When NH4HS2O7 (space group P21/c) is calculated with hybrid DFT (HSE06), the calculated Eg^dir is 7.60 eV and the calculated energy gap including spin-orbit interaction is 7.60 eV.
When tetragonal V2Re (space group I4/mmm) is calculated with DFT (r2SCAN), the DOS(EF) (with SOC) is 0.44 per eV per atom.